Simulation summary

Calculations on the reaction CH3C(O)CHCHCHC* + O* → CH3C(O)CHCCHC* + OH* on Ru(0001) with harmonic transition-state theory on RPBE//rev-vdW-DF2 yield a log10 of the forward rate constant in s⁻¹ (200 °C, per site at unit coverages) of -2.4, a log10 of the forward rate constant in s⁻¹ (300 °C, per site at unit coverages) of 0.3, a log10 of the forward rate constant in s⁻¹ (400 °C, per site at unit coverages) of 2.3 and a log10 of the backward rate constant in s⁻¹ (300 °C, per site at unit coverages) of 2.7. With harmonic transition-state theory on RPBE//rev-vdW-DF2, we obtain for CH3CH2CHC(a) → CH3CHCHC(a) + H(a) on the Mo(110) facet a log10 of the forward rate constant in s⁻¹ (200 °C) of 9.9, a log10 of the forward rate constant in s⁻¹ (300 °C) of 10.5, a log10 of the forward rate constant in s⁻¹ (400 °C) of 10.9 and a log10 of the backward rate constant in s⁻¹ (300 °C, per site at unit coverages) of 7.5.